Calculated properties

Q: What does HSE06 give for cubic ordered CdS0.25Te0.75 (space group P-43m) (on the lattice of Hg4STe3)?
A: The calculated smallest direct gap is 1.369 eV and the hole mass (harmonic mean over directions) is 0.245 m_e.

Task: estimate the HSE06 result for hexagonal Ba-Au-Cu compound BaAu3Cu2 (space group P6/mmm).
Answer: density of states within about 0.2 eV of the Fermi level 0.471 states/eV per atom, elastic constant C11 65.46 GPa, elastic constant C12 75.82 GPa, elastic constant C13 68.22 GPa, elastic constant C33 129.3 GPa and elastic constant C44 24.38 GPa

Q: What does SOGGA11 give for orthorhombic Ca-Ru-Pd-Zn compound Ca2RuPdZn (space group Imm2)?
A: The density of states within about 0.2 eV of the Fermi level is 0.744 states/eV per atom.

Q: What does PBEsol+U+SOC give for cubic Mg-Y-Cu compound MgYCu2 (space group Fm-3m)?
A: The density of states within about 0.2 eV of the Fermi level is 0.800 states/eV per atom.

Task: estimate the BEEF-vdW result for tetragonal ordered Zr0.5Ti0.5Co (space group P42/mmc).
Answer: density of states within about 0.4 eV of the Fermi level 1.038 states/eV per atom, spin polarisation near the Fermi level 21.38 % and largest spin moment on one atom 1.042 μB

Q: What does AM05 give for trigonal Hf6N6TeS2 (space group P-31m)?
A: The volume is 14.7 Å³/atom.

Q: What does optPBE-vdW give for tetragonal C4H8I4Sn (space group P-421c) (+0.5% biaxial strain in the (110) plane)?
A: The energy relative to the unstrained cell is -0.015 meV/atom and the mean in-plane stress, positive in tension is 0.092 GPa.

Q: What does HSE06 give for KNaSrCaCl6 (space group R3)?
A: The calculated smallest direct gap is 6.719 eV.

Task: estimate the SCAN result for tetragonal barium iron lead sulfide Ba2FePbS6 (space group P4/mmm).
Answer: density of states within about 0.2 eV of the Fermi level 0.512 states/eV per atom, spin polarisation near the Fermi level -23.73 % and largest spin moment on one atom 3.159 μB

Q: What does r2SCAN give for V3GeN (space group Cmcm) (+2.4% biaxial strain in the (001) plane)?
A: The lattice constant a is 3.102 Å, the lattice constant b is 10.27 Å, the lattice constant c is 7.583 Å, the density is 6.585 g/cm³, the mean distance to the nearest neighbour is 2.105 Å and the shortest distance from V to its first shell of neighbours is 1.940 Å.

Q: What does r2SCAN give for Ba4Zr3S10 (space group I4/mmm)?
A: The volume is 26.5 Å³/atom.

Q: What does BEEF-vdW give for Zr6In2N (space group P4/mmm) (+0.5% uniaxial strain along [110])?
A: The density of states within about 0.2 eV of the Fermi level is 1.024 states/eV per atom.

Q: What does HISS give for tetragonal Ce3Ni2B2N3 (space group I4/mmm) (+1% biaxial strain in the (001) plane, other dimensions held)?
A: The density of states within about 0.2 eV of the Fermi level is 0.478 states/eV per atom.

Task: estimate the r2SCAN result for InScN2 (space group P3m1).
Answer: energy of formation -1.01 eV/atom

Task: estimate the HSEsol result for orthorhombic Mn-Fe-Ni compound MnFe4Ni3 (space group Pmm2) (remark: doubtful: the cell isn't fully relaxed).
Answer: volume 11.9 Å³/atom

Q: What does HSE06 give for Pb2MgS3 (space group I4/mmm) (remark: doubtful)?
A: The mean electron mass is 0.30 m_e.